{"formula": "Na2Ga2TeSe3", "sg": "C2, No. 5", "xc": "mTASK", "mean electron effective mass [m_e]": 0.70}
{"formula": "NaLaHfO4", "sg": "P4/nmm, No. 129", "xc": "PBEsol", "mean electron effective mass [m_e]": 1.02}
{"formula": "BaSr3Cl4F4", "sg": "I4mm, No. 107", "xc": "HSE06", "mean electron effective mass [m_e]": 0.49}
{"formula": "Mg2Al2S3Te2", "sg": "P-3m1, No. 164", "xc": "HLE17", "mean electron effective mass [m_e]": 0.41}
{"formula": "La5AgS8", "sg": "F-43m, No. 216", "xc": "optB86b-vdW", "mean electron effective mass [m_e]": 0.75}
{"formula": "SrCu2GeS2Se2", "sg": "C2", "xc": "r2SCAN", "mean electron effective mass [m_e]": 0.44}
{"formula": "LuBi3O4Br4", "sg": "I4mm, No. 107", "xc": "rVV10", "mean electron effective mass [m_e]": 0.29}
{"formula": "Mg4ZnSe5", "sg": "R3m, No. 160", "xc": "HSE06", "mean electron effective mass [m_e]": 0.19}